Computed values

Within rev-vdW-DF2, the band of the antisymmetric C-H stretch of CH3 bonded to C (one mode per cell) at the reacting site after the step Hf-O-H* + ZnEt2 → Hf-O-ZnEt* + C2H6 (earlier: HfCl4 binds at O-H and loses Cl as HCl, then H2O replaces the grafted group's Cl with OH, releasing HCl (three times)) on Q³ α-cristobalite SiO2(101) surface (4.9 SiOH nm⁻²) (1.6 nm² cell) (remark: such values missed their lab check in r2SCAN+rVV10; the product may have lower forms) is found to have a harmonic wavenumber of 3007 cm-1.